Computed values

B2GP-PLYP-D3(BJ)//ωB97X-D3(BJ) gives gaseous CuCl(SMe2) (name: chloro(dimethyl sulfide)copper) (remark: not checked against measurements; the double hybrid and the other functionals disagree; an electronic state is unsure) a vertical ionization energy of 9.89 eV.

harmonic transition-state theory on rev-vdW-DF2 predicts that SiH2SiH2(ads) → 2 SiH2(ads) on NiSi2(111) with Si termination (remark: this method missed its lab check on barriers) has a log10(kf/s⁻¹) at 200 °C of 1.7, a log10(kf/s⁻¹) at 300 °C of 3.6, a log10(kf/s⁻¹) at 400 °C of 4.9 and a 300 °C reverse rate constant per site at unit coverages, log10(k/s⁻¹) of 7.0.

optB88-vdW//rev-vdW-DF2 predicts that Al(acac)I2 fragment (acac = acetylacetonate) on the Al/Co-terminated CoAl(110) surface (acac: acetylacetonate) (remark: the same calculation in rev-vdW-DF2 missed its lab check on binding energies; an adsorbate has partly split; some starts fell apart, so it may be short-lived) has a G_ads (harmonic), 10 Pa, 200 °C of -1.80 eV, a G_ads (harmonic), 10 Pa, 300 °C of -1.51 eV and a G_ads (harmonic), 10 Pa, 400 °C of -1.23 eV.

r2SCAN-D4//ωB97X-D3(BJ) gives the gas-phase ion-pair formation e⁻ + GaH2(OEt) → GaH(OEt)⁺ + H⁻ + e⁻ (remark: not checked against measurements) an Eth (thermochemical, 0 K) of 9.56 eV.

scalar-relativistic LDA predicts that a free pair of neutral cesium and bismuth atoms (ΔE = E_pair − ΣE_atom, lowest electronic state identified) (remark: not checked against measurements) has a V(r = 0.4 Å) of 9510.0 eV, a V(r = 0.45 Å) of 6703.9 eV, a V(r = 0.5 Å) of 4883.3 eV, a V(r = 0.6 Å) of 2720.4 eV, a V(r = 0.7 Å) of 1590.8 eV and a V(r = 0.8 Å) of 982.1 eV.

LC-ωPBE-D3(BJ)/SMD//B3LYP-D4 gives the reaction in water from reactants H3PO4 and Si(OH)2(NHSiH3)2 to products SiH3(NH2) and Si(OH)2(NHSiH3)(OP(O)(OH)2) (pure water as a continuum only, non-dissociated solutes at 1 mol/L) (remark: checked against only a few measurements) a free-energy change ΔG from reactants to products at 25 °C of -29.5 kJ mol⁻¹.

LC-ωPBE-D3(BJ)/SMD//B3LYP-D4 gives aqueous-phase Si–Cl cleavage through HF attack on a SiH(SiH3)2–Cl cluster representing silicon after halogen etching (plus 3 explicit H2O, etchant conc. 1 M, proceeding associatively) (remark: this method missed its lab check; in ωB97M-V/SMD it lies below a neighboring minimum, so is no barrier from that side) a G(TS2) − G(separated reactants) for Si–Cl bond breaking with H transfer at 25 °C of 4.5 kJ mol⁻¹.

HSE06+rVV10 on r2SCAN+rVV10 geometries gives single Fe adatom on a free-standing pristine 1T-PtS2 monolayer (adsorption configuration, supercell of 48 atoms excluding the adatom) (remark: the spin state depends on the k-mesh) a highest occupied level relative to vacuum on the atom side of -5.20 eV and a lowest unoccupied eigenvalue aligned to the electrostatic vacuum potential on the atom's side of -4.48 eV.